When cadmium dolomite (Mg₀.₅Cd₀.₅CO₃) is calculated with r2SCAN, the electron DOS mass is 1.35 m₀, the effective electron mass mn* in the direction of lowest mass is 0.64 m₀, the largest principal value of the conduction-band effective mass tensor is 6.26 m₀, the splitting between the lowest and next conduction bands at the conduction band minimum is 1.55 eV, the density of states effective mass of holes mdh is 14.62 m₀ and the effective hole mass mh* along the direction of smallest mass is 2.47 m₀.